1. Ba2Fe3O7 [R3m]: HSE calculated electronic band gap 4.33 eV
2. CoZnB [P6/mmm]: r²SCAN calculated electronic band gap 0.00 eV